First-principles data

formula	symmetry	case	method	result
CaZnHf2O6	P4/mmm	-	MACE-MPA-0 (machine-learned potential)	lowest optical phonon at the zone centre (negative if imaginary) -170.7 cm⁻¹
wurtzite CdSe	-	uniaxially strained by -2% along [0001]	PET-OMat-S (machine-learned potential)	lowest optical phonon at the zone centre (negative if imaginary) 35.75 cm⁻¹
CoPtSi2	Pmm2	-	PET-OMat-S (machine-learned potential)	lowest optical phonon at the zone centre (negative if imaginary) 126.9 cm⁻¹
InBPSb	R3m	at 6 GPa	MACE-MPA-0 (machine-learned potential)	lowest optical phonon at the zone centre (negative if imaginary) 61.32 cm⁻¹
Ru3Ge	Pm-3m	-	LDA	lowest optical phonon at the zone centre (negative if imaginary) -98.05 cm⁻¹
ScBiO2Te	I4mm	-	PBEsol	lowest optical phonon at the zone centre (negative if imaginary) 56.97 cm⁻¹
LiCo3C	Pm-3m	-	PBE	lowest optical phonon at the zone centre (negative if imaginary) 129.5 cm⁻¹
In4P2AsSb	R3m	-	r²SCAN+SOC	lowest optical phonon at the zone centre (negative if imaginary) 32.43 cm⁻¹
AuGaS2	P3m1	-	PBE+D3(BJ)	lowest optical phonon at the zone centre (negative if imaginary) 17.80 cm⁻¹
PbMgSSe	P3m1	-	PET-OMat-S (machine-learned potential)	lowest optical phonon at the zone centre (negative if imaginary) 35.60 cm⁻¹
HfMo2SnO8	P-4m2	-	MACE-MPA-0 (machine-learned potential)	lowest optical phonon at the zone centre (negative if imaginary) 55.10 cm⁻¹
wurtzite AlAs	P6_3mc	-	LDA	lowest optical phonon at the zone centre (negative if imaginary) 68.04 cm⁻¹
WMoSe4	-	nanosheet, ε_yy = +1.5%, other strain components zero, y in-plane and ⊥ shortest lattice vector	PET-MAD-S 1.6 (machine-learned potential)	lowest optical phonon at the zone centre (negative if imaginary) 100.3 cm⁻¹
MoSn2	I4/mmm	-	r2SCAN	lowest optical phonon at the zone centre (negative if imaginary) 149.9 cm⁻¹
NaAgCl2	R3m	-	PET-OMat-S+D3(BJ) (machine-learned potential)	lowest optical phonon at the zone centre (negative if imaginary) 10.69 cm⁻¹
InGaAlSb3	P3m1	-	PET-OMat-S (machine-learned potential)	lowest optical phonon at the zone centre (negative if imaginary) 23.59 cm⁻¹
anti-Ruddlesden–Popper Ca4As2O	I4/mmm	-	r²SCAN+rVV10	lowest optical phonon at the zone centre (negative if imaginary) 108.7 cm⁻¹
TiHfCN	P4/mmm	-	optB88-vdW	lowest optical phonon at the zone centre (negative if imaginary) 216.6 cm⁻¹
Ge2SSe	R-3m	at p = 0.5 GPa	PET-OMat-S (machine-learned potential)	lowest optical phonon at the zone centre (negative if imaginary) -113.9 cm⁻¹
MoS2	-	nanosheet, biaxial in-plane strain ε = +1.2%	non-SCC DFTB+LJ (tight binding)	lowest optical phonon at the zone centre (negative if imaginary) 480.8 cm⁻¹
hcp Ir	P6_3/mmc	biaxially strained by -2% in the (0001) plane	r2SCAN	lowest optical phonon at the zone centre (negative if imaginary) 119.8 cm⁻¹
Al2SeS	P-3m1	using the Ga2SeS cell parameters	PBE+D3(BJ)	lowest optical phonon at the zone centre (negative if imaginary) 27.92 cm⁻¹; mean electronic relative permittivity 6.436; long-wavelength refractive index (mean over directions) 2.537; birefringence (extraordinary less ordinary index) -0.275
La2ReO5	P4/n	-	MACE-MPA-0 (machine-learned potential)	lowest optical phonon at the zone centre (negative if imaginary) 62.85 cm⁻¹
SnSi3	P-4m2	biaxially strained by +1% in the (110) plane	PBEsol	lowest optical phonon at the zone centre (negative if imaginary) 91.46 cm⁻¹